Computed values

Ni4FeS8 (space group No. 166) | PBE (remark: doubtful) | enthalpy of formation: -0.2 eV/atom
BiLaSe2Cl2 (space group No. 99) | PBE+D3(BJ) | enthalpy of formation: -1.5 eV/atom
GaIn2P3 (space group No. 156) | PBEsol | enthalpy of formation: -0.2 eV/atom
ordered Si2.5Ge0.5C2 (space group No. 160) | rev-vdW-DF2 | enthalpy of formation: 0.0 eV/atom
LaSbFe2O6 (space group No. 155) | PBE (remark: doubtful: it includes the strain energy of another functional's geometry) | enthalpy of formation: -1.8 eV/atom
TiWSSe3 (space group No. 156) | PBE+D3(BJ) | enthalpy of formation: -0.8 eV/atom
AlInO3 (space group No. 12) | LDA | enthalpy of formation: -2.5 eV/atom
AgYOSe (space group No. 160) | MACE-MPA-0 (machine-learned potential) (remark: doubtful: it relaxed to a cell whose proportions differ from the given one's by over 8%) | enthalpy of formation: -1.6 eV/atom
TaBiSn2O6 (space group No. 38) | r2SCAN+rVV10 | enthalpy of formation: -1.8 eV/atom
Cu2HgSiTe4 (space group I-4) | PET-MAD-S 1.6 (machine-learned potential) | enthalpy of formation: -0.1 eV/atom
In2GaAsSb2 (space group P3m1) | r2SCAN | enthalpy of formation: -0.3 eV/atom
ScSnInC2 (space group P-4m2) | PET-OMAD-S (machine-learned potential) | enthalpy of formation: 0.8 eV/atom